We ran r2SCAN+rVV10 on non-polar orthorhombic (Pbcn) Hf0.5Zr0.5O2 with Se on 3.12% of the anion sites (zero stress, one Hf16Zr16O62Se2 special quasirandom structure (SQS)) and found that its effective coordination number of Hf is 5.6, its mean bond length of Hf is 2.084 Å, its effective coordination number of Zr is 5.6, its mean bond length of Zr is 2.102 Å, its effective coordination number of O is 2.9 and its mean bond length of O is 2.093 Å.